Calculated properties

a Sr2MgTeO6(10-11) slab (R-3) was studied in r²SCAN, where its surface energy equals 1.4 J/m2.
Within r²SCAN, the (0001) surface of Ti4Ag9C3 (R-3m) is found to have a surface energy of 0.9 J/m2.